Calculated properties

thermal ALD of MoSi2 on Mo/Si-terminated tetragonal MoSi2(110) from Mo((CH3)3CN)2(N(CH3)2)2, then SiHCl3, then H2, doses: 10 Pa for 2 s then 100 Pa for 10 s then 100 Pa for 10 s, with 5 s purges
functional: a mean-field microkinetic model on rev-vdW-DF2 (worse than guessing on published processes)
remark: this model missed its lab check; growth from the precursor alone may be false; the model has no sink for the precursor's carbon, so any that stays limits growth; some by-products' volatility is assumed; saturation is unsure, as dense layers rebuild the surface; self-limited growth, with solid Si3N4 favoured
net Mo loading per cycle at T = 400 °C: 0.35 atoms/nm²
net Si loading per cycle at T = 400 °C: 0.71 atoms/nm²

thermal ALD of Mo on Mo(110) from MoCp2Cl2, then N2O, doses: 10 Pa for 2 s then 100 Pa for 10 s, with 5 s purges
functional: a mean-field microkinetic model on optB88-vdW//rev-vdW-DF2 (worse than guessing on published processes)
remark: this model missed its lab check; the precursor already loosens a ligand as it lands; the model has no sink for the precursor's carbon, so any that stays limits growth; saturation is unsure, as dense layers rebuild the surface; no growth of Mo, with solid C favoured; that may be false, as this functional puts deposition too far uphill
net Mo loading per cycle at T = 100 °C: 0.00 atoms/nm²
net Mo loading per cycle at T = 200 °C: 0.00 atoms/nm²